Computed values

r2SCAN+rVV10 run on freestanding (101)-oriented tetragonal Hf0.5Zr0.5O2 (P42/nmc) thin film with a thickness of 6 cation layers, indexed on a 3.6 × 3.6 × 5.2 Å cell, Hf and Zr in alternate planes, 1×2 cell, bare, doped with 2 La for Hf and 1 O vacancy per 90 Å² cell, dopants in the outermost cation layer at the face with the lower vacuum level before doping (remark: not checked against measurements) finished: La solution energy with hexagonal La2O3 as reactant and monoclinic HfO2 as product = -1.516 eV per La, doping-induced change in the vacuum-level step (face with the higher undoped vacuum level minus face with the lower) = 0.67 eV
r2SCAN+rVV10 run on freestanding ZrO2 membrane with (001) faces and 6 cation layers, derived from the antipolar orthorhombic Pbca polymorph, hkl for a 10.1 × 5.3 × 5.1 Å cell, adsorbate-free, 2 Zr → La substitution + 1 O vacancy per 53 Å² cell, La in cation layer 2 (surface = 1) (remark: not checked against measurements) finished: La solution energy with hexagonal La2O3 as reactant and monoclinic ZrO2 as product = -0.239 eV per La, change in vacuum-level offset upon doping (face nearer the dopants minus far face) = 1.28 eV
PBEsol on r2SCAN+rVV10 geometries run on unsupported (001) nanosheet comprising 6 cationic layers of m-HfO2 (P21/c), 2×1 cell, bare, La–F codoped (1 La for Hf, 1 F for O) per 53 Å² cell, dopants in the middle layers (remark: not checked against measurements) finished: La solution energy with hexagonal La2O3 and HF as sources and monoclinic HfO2 and H2O as sinks = 0.196 eV per La, magnitude of the doping-induced change in the vacuum-level step = 0.31 eV